Simulation summary

reaction of Nb(NH2)2Cl3 with NH3 to form Nb(NH2)3Cl2 and HCl in the gas phase | transition-state theory with Eckart tunneling on CCSD(T)//ωB97X-D3(BJ) (remark: the same calculation in ωB97M-V missed its lab check on rates; its basis overbinds saddles with such heavy atoms, so the barrier is probably too low) | log₁₀[k∞(100 °C)/(cm³ molec⁻¹ s⁻¹)]: -19.0 | log₁₀[k∞(200 °C)/(cm³ molec⁻¹ s⁻¹)]: -17.9 | log₁₀[k∞(300 °C)/(cm³ molec⁻¹ s⁻¹)]: -17.2 | log₁₀[k∞(400 °C)/(cm³ molec⁻¹ s⁻¹)]: -16.6